| compound | functional | d$_{min}$(adatom–Al) at the saddle point of the lowest-energy hopping path [angstrom] | saddle-point height over the outermost atom of the clean surface, lowest-energy hopping path [angstrom] | Hirshfeld spin moment (absolute value) of the diffusing adatom at the top of the lowest hopping barrier [μ_B] |
|---|---|---|---|---|
| single Sb adatom on the Al(100) surface | r2SCAN+rVV10 | 2.61 | 1.99 | 0.00 |